Formula; Symmetry; System; Method; Remark; Result
Cu (copper); Fm-3m; pair of substitutional Mg and S atoms on the Cu sublattice, 108-site supercell, pair separation 4.40 Å, lattice-site separation 4.37 Å, 2 common host neighbors; r2SCAN; this method missed its lab check on indium's pairs in Cu and Ag; binding energy (positive for attraction) 0.004 eV
ZnO (zinc oxide); -; oxygen divacancy, spin-polarized, total moment 1 μB at charge state +1 and 0 μB at charge state 0; r2SCAN + one-dimensional multiphonon theory with HSE06 coupling; "one charge is never the lowest (negative U); the pair isn't bound at some charges; near or past the s-wave limit, so it only shows fast capture; such values missed their lab check badly, and real capture can be far faster"; electron trapping cross-section at 300 K, direct multiphonon mechanism, trap charge +1 before capture 2.3e-13 cm²
gas-phase reaction BaEt2 → BaEt + Et; -; -; ωB97M-V//PBE0-D3(BJ); not checked against measurements; "bond strength as the dissociation enthalpy at T = 298 K 189.1 kJ/mol; reaction free energy at 298 K and 1 bar 137 kJ/mol; reaction free energy at 500 K and 1 bar 100 kJ/mol; reaction free energy at 700 K and 1 bar 63 kJ/mol"
β-Si3N4(0001) with 6.0 NH2 and 6.0 NH per nm²; -; "C atom (in C3H7Cl2Si; bonded to 3 H and C) of the adsorbed product of the step N-H* + Si(nPr)Cl3 → N-Si(nPr)Cl2* + HCl, coverage 0.67 per nm²"; HSE06 ΔSCF on r2SCAN+rVV10 geometries; "not checked against measurements; the product may have lower forms"; core-level C 1s binding-energy shift (relative to C bonded to 3 H and C in gaseous Si(nPr)Cl3) -1.59 eV
dual cation-doped m-HfO2 (P21/c) with La on 12.5% and Ti on 6.25% of cation sites and charge-compensating vacancies on 3.12% of O sites; -; 0 GPa, Hf26La4Ti2O62 quasirandom supercell, single configuration; r2SCAN+rVV10; -; "effective coordination number of lanthanum 6.3; average first-shell bond length of La 2.386 Å; effective coordination number of hafnium 6.5; average first-shell bond length of Hf 2.123 Å; effective coordination number of titanium 5.3; average first-shell bond length of Ti 1.967 Å"
the aqueous cleavage of the Si-O bond of Si(OH)3-OSiH3 (a cluster model of SiO2) by water (helped by H2SO4); -; 3 further explicit waters, etchant at 1 mol/L, its parts already together, associative path; r2SCAN-D4/SMD//B3LYP-D4; this method missed its lab check; "ΔG of the reactant complex vs. separated reactants (25 °C) 10.9 kJ/mol; ΔG at 25 °C from the separated reactants to the first transition state (Si–O bond formation with hydrogen transfer) 62.0 kJ/mol; Gibbs free energy of the first intermediate (adduct) relative to the separated reactants at 25 °C 59.6 kJ/mol; relative free energy at 25 °C of the adduct formed as the second intermediate, with the sum of the isolated reactants set to zero 68.5 kJ/mol; ΔG of the product complex vs. separated reactants (25 °C) 28.3 kJ/mol"
wurtzite-structure AlN containing 8.33 at.% magnesium and 8.33 at.% titanium relative to total cations; -; (0001) film, ε_xx = ε_yy = -2%, single SQS cell (Al40Mg4Ti4N48); PBEsol; not checked against measurements; "unit-cell parameter a 3.093 Å; unit-cell dimension along the c axis 5.058 Å"
C2H5* ⟶ CH3CH* + H* at the Si-terminated (011) facet of RhSi (MnP structure type, lattice constants b < a < c); -; -; harmonic transition-state theory on r2SCAN+rVV10//rev-vdW-DF2; the same calculation in rev-vdW-DF2 missed its lab check on barriers; "log10 of the forward rate constant in s⁻¹ at 200 °C 0.6; log10 of the forward rate constant in s⁻¹ at 300 °C 2.6; log10 of the forward rate constant in s⁻¹ at 400 °C 4.1; common logarithm of the rate constant of the back reaction in s⁻¹ per site, at 300 °C and unit coverages 8.9"
diamond-structure Ge (Fd-3m) in which B replaces 0.781% of the atoms (N_B = 3.4×10²⁰ cm⁻³); -; periodic dopants in charge state q = 0, undoped lattice parameters from r2SCAN, w/o SOC, CB edge taken as E_c(L); TASK on r2SCAN geometries; the same calculation in HSE06 missed its lab check; "Burstein–Moss shift of the undoped host at the same hole concentration in the rigid-band approximation 0.450 eV; m_opt (pristine host, rigid-band model, equal hole density) 0.249 m_0; unscreened Drude plasma frequency of the pure host with equivalent rigid-band hole doping 1.38 eV"
NO on amorphous InGaZnO4 with 6.9 OH/nm²; -; associative (non-dissociative) adsorption at 0.86 nm⁻²; r2SCAN+rVV10; "one small patch, and a learned potential made the glass; the surface is metastable, as it has a lower form"; "substrate deformation energy E_def,sub 0.03 eV; deformation energy of the adsorbate 0.00 eV; interaction energy (E_int) of the distorted fragments, adsorbate and surface -0.46 eV; nonlocal dispersion contribution to the adsorption energy -0.20 eV; zero-point energy change upon adsorption (ΔZPE) 0.03 eV; top harmonic vibrational wavenumber of the adsorbate 1859 cm⁻¹"
product complex for the gas-phase ligand-exchange reaction Nb(CH3)3Cl2 + AlCl3 → Nb(CH3)2Cl3 + Al(CH3)Cl2; -; multiplicity = 1; r2SCAN-D4//ωB97X-D3(BJ); not checked against measurements; enthalpy at 298 K with respect to the infinitely separated reactants -62.4 kJ/mol
gas-phase dissociative electron attachment e⁻ + Si(OH)(OMe)2 → Si(OH)(OMe) + OCH3⁻; -; -; CCSD(T)//ωB97X-D3(BJ); not checked against measurements; 0 K thermochemical threshold energy 1.31 eV
amorphous SiO2 with 4.1 OH/nm²; -; reaction CF3C2H4SH → C3H4F3S* + H* (by S-H scission, opening one of the surface's Si-O bonds), cell footprint 1.45 nm², gas pressure set to 10 Pa; transition-state theory on r2SCAN+rVV10; "this method missed its lab check on sticking probabilities; a lower path may exist; one patch of a glass that a learned potential made; the slab has a lower form; with estimated vibrations"; "log10 of the frequency factor for reaction of the adsorbed molecule in s⁻¹ at 250 °C 12.0; base-10 logarithm of the unimolecular rate constant from the adsorbed state in s⁻¹ at 250 °C -2.5"
bilayer of α-In2Se3-type In2S3 (fourfold side down) sliding from AbBcA BaAcB to AbBcA CbBaC stacking; -; site order: bottom to top, uppercase = anion; HSE06-D3(BJ) on r2SCAN+rVV10 geometries; "not checked against measurements; a layer's own planes slip at some shifts, so it may keep its form only by symmetry"; "change in electrostatic potential difference across the slab (vacuum above minus vacuum below) 43.7 mV; magnitude of ΔP_2D/2 on switching (out-of-plane dipole per unit area) 0.193 pC/m"
rupture of the Si–N linkage upon OH⁻ attack on Si(NH2)2(OH)–NHSiH3 (a molecular model of silicon nitride) in aqueous media; -; 1 further explicit water, etchant at 1 mol/L, associative path; PBE0-D3(BJ)/SMD//B3LYP-D4; "this method missed its lab check; the change with temperature is unreliable; with so few waters the separated reactants lie too high, so the etchant seems too reactive; ωB97M-V's Si-N barriers are far below those from measured etch rates"; lg(k/s⁻¹) per bond from Eyring theory at 80 °C and c(etchant) = 1 mol/L 4.5
aqueous conversion of [CuF(OH)(H2O)3] (square pyramidal, doublet) to [CuF(OH)(H2O)4] (octahedral, doublet); -; water in the balanced reaction taken as liquid; LC-ωPBE-D3(BJ)/SMD//B3LYP-D4 with no outer waters; not checked against measurements; ΔG° at 25 °C 12.3 kJ/mol
gaseous GeMe2(SiH3)⁻; -; singlet, anion of: dimethyl(silyl)germanium; ωB97X-D3(BJ); -; energy of zero-point vibrations 2.603 eV
bare W(110); -; "Si atom (in C3H9Si; bonded to 3 C, and to 3 W of the surface) of the adsorbed product of the step SiMe3(NMe2) → SiMe3* + NMe2*, coverage 0.88 per nm²"; r2SCAN on r2SCAN+rVV10 geometries; the product may have lower forms; "ground-state partial charge on Si from Bader analysis 1.74 e; final-state Bader charge of Si, including the core-hole charge 0.88 e; change in adsorbate Bader electron population from the ground state to the core-hole state (overestimates electron transfer) 0.90"
aqueous conversion of [MnF2(H2O)4] (octahedral, sextet) to [MnF2(H2O)2] (tetrahedral, sextet); -; water in the balanced reaction taken as liquid; r2SCAN-D4/SMD//B3LYP-D4 with no outer waters; not checked against measurements; ΔG° at 25 °C 5.5 kJ/mol
electron ionization of gaseous ScCl2(SH) with neutral loss of ScCl2 to leave SH⁺ and 2 free electrons; -; -; CCSD(T)//ωB97X-D3(BJ); not checked against measurements; 0 K thermochemical threshold energy 14.59 eV
transition state for diffusion of N into the Si-terminated tetragonal MoSi2(112) surface; -; the most weakly bound atom of an adsorbed layer of 4.8 N atoms/nm² (4 per cell), with the others left on the surface, between its most stable site up to 2.15 Å deep and that 2.15 to 4.3 Å deep; rev-vdW-DF2; -; "maximum host-atom displacement induced by all N atoms in the cell 0.42 Å; elastic energy stored in the cell's host lattice by all its nitrogen atoms 1.77 eV"
rutile TiO2; P42/mnm; Fe on Ti's site, charge +1, spin 3/2, about C2v symmetry, nucleus: O with 1 Fe at 1.85 Å and 2 Ti at 1.98 to 2.07 Å, 1.85 Å from the atom with the most spin, mean of 4 alike; HSE06; "this charge is never the stable one; the ground state is unsure"; "isotropic hyperfine interaction with the oxygen-17 nucleus -4.81 MHz; oxygen-17 anisotropic hyperfine constant b, defined by A∥ = a + 2b 5.95 MHz; nuclear quadrupole coupling constant of ¹⁷O -6.00 MHz; asymmetry of the EFG tensor 0.51; spin density integrated over the atom's Voronoi cell 0.028 electrons; spin-up minus spin-down s occupation in the atom's PAW sphere 0.002 electrons"
cubic boron phosphide; -; substitutional Sb on the B site, q = +1, 1 unpaired spin, defect density 1e20 cm⁻³, without phonon-carrier scattering; HSE06 (partly with r2SCAN force constants) + T-matrix and Boltzmann transport; "the same calculation in r2SCAN missed its lab check on dopants that give free carriers; leaves out scattering by the defect's spin or reorientation; from a small supercell, whose images affect the defect strongly"; "defect contribution to the mean phonon scattering rate at 1.5 THz 0.96 ns⁻¹; defect contribution to the mean phonon scattering rate at 2 THz 5.9 ns⁻¹; defect contribution to the mean phonon scattering rate at 3 THz 940 ns⁻¹; defect contribution to the mean phonon scattering rate at 4 THz 55 ns⁻¹; defect contribution to the mean phonon scattering rate at 6 THz 63 ns⁻¹; defect contribution to the mean phonon scattering rate at 8 THz 110 ns⁻¹"
interstitial molecular O2 in amorphous In-Ga-Zn-O with In:Ga:Zn of 4:1:1; -; at a void-edge site hosting molecular O2 (S = 1) at q = 0, one O coordinated to In at 2.59 Å and the other to no metal; HSE06 (relaxed in HSE06); "a learned potential made the glass; not checked against measurements, and a related check on crystals missed; one site in one model"; "(0/-2) defect level below the bottom of the conduction band 0.50 eV; (0/-1) defect level below the bottom of the conduction band 0.78 eV; (-1/-2) defect level below the bottom of the conduction band 0.23 eV"